Computed values

Crystal	Symmetry	Case	Method	Remark	Electron affinity [eV]	observed
γ-Y2Si2O7	P21/c	(010) surface, 10.8 Å film	HSE06@PBE	-	1.86	-
trigonal InAlSb2(11-20)	P3m1	4.5 Å film	SCAN	-	3.75	-
zinc-blende GaP	F-43m	(110) surface, 5.8 Å film	PBEsol+D3	-	5.08	electron affinity = 3.45 eV (single crystal, (110) face, cleaved surface, approximate preliminary value, photoemission)
WSSe	-	V_W⁰ in a sheet, 36-atom cell	DFT-r2SCAN	doubtful	4.81	-
monoclinic Ni2Cl3Br	C2/m	two-dimensional (2D) nanosheet, 2 layers	r²SCAN+rVV10	-	5.03	-
rhombohedral Bi2Te3	R-3m	two-dimensional (2D) nanosheet, 1 layer	r²SCAN+D4	-	4.23	Bi2Te3 (R-3m): electron affinity = 5.2 eV
trigonal InGa2AsSb2(11-20)	P3m1	6.5 Å film	DFT-PBEsol	-	4.64	-
monoclinic In2GaAlAs4(010)	Cm	6.3 Å film	DFT-PBE	-	4.58	-
ferroelectric LiNbO3(11-20)	-	10.3 Å film	HSE06@PBE	-	3.05	LiNbO3 (R3c): electron affinity = 1.5 eV
cubic GeTe(100)	-	12.0 Å film	DFT-r2SCAN	doubtful: the cells may differ in a second way, such as a distortion that only some of them made, so their differences needn't come from the stated change	3.82	GeTe (R3m): electron affinity = 4.2 eV (2e+20 carriers per cm³, from Al-Al2O3-GeTe junction, tunnelling)
zinc-blende SnGe(110)	-	6.6 Å film, hydrogen-capped	DFT-PBE	-	3.83	-
Sb2SeTe2	R3m	sheet, 1 layer	PBE+D3	doubtful	4.00	-
LaSbTe	-	(100) film, about 9 Å thick (on the ordered crystal's own axes)	DFT-PBEsol	-	4.22	-
SnSiGe2	C2/m	(100) surface, 20.5 Å film, hydrogen-capped	DFT-HSE06	-	3.96	-
gamma-GaSe	R3m	two-dimensional (2D) nanosheet, 3 layers	DFT (LDA)	doubtful	4.49	GaSe (phase not stated): electron affinity = 3.35 eV
monoclinic Li2LuBiS4(010)	C2/m	9.6 Å film	DFT-PBEsol	-	3.87	-
zinc-blende GaN(110)	-	11.1 Å film	HSE06@PBE	-	3.84	GaN (P63mc): electron affinity = 4.1 eV
trigonal HfTiSi2C4(11-20)	P3m1	4.9 Å film	DFT-PBE	-	3.87	-
WMoSSe3	Cm	sheet, 2 layers	PBE+D3(BJ)	-	4.08	-
2H-CdI2	-	two-dimensional (2D) nanosheet, 1 layer	optB88-vdW	-	4.15	-
rhombohedral Pb2SSe(11-20)	R-3m	4.2 Å film	DFT-PBE	-	3.11	-
Pb4SSe2Te	-	two-dimensional (2D) nanosheet	DFT-PBEsol	doubtful	3.35	-
monoclinic Bi3SbTe6	Cm	two-dimensional (2D) nanosheet, 2 layers	PBE+D3(BJ)	doubtful	4.42	-
MgSbSe3	-	two-dimensional (2D) nanosheet	PBE+D3	-	4.89	-
Sc5N4P	I4/m	(001) surface, 4.8 Å film	DFT (LDA)	-	4.16	-
InS	-	V_S⁰ in a sheet, 36-atom cell	DFT-PBE	doubtful	4.83	-
monoclinic WMo2S6	Cm	two-dimensional (2D) nanosheet, 1 layer	PBE+D3(BJ)	-	4.14	-
monoclinic BiSbS3	Cm	two-dimensional (2D) nanosheet, 2 layers	PBE+D3(BJ)	-	5.14	-
cubic Cu2O(111)	Pn-3m	9.8 Å film	DFT-r2SCAN	-	4.15	Cu2O (Pn-3m): electron affinity = 3.1 eV (approximate value)
rhombohedral InSbSeTe2	R3m	two-dimensional (2D) nanosheet, 1 layer	DFT (LDA)	doubtful	4.98	-
Al5P2As3	Imm2	(100) surface, 4.0 Å film	PBE+D4	-	3.85	-
rhombohedral BaCO3(11-20)	R3m	10.8 Å film	HSE06@PBE	-	0.98	-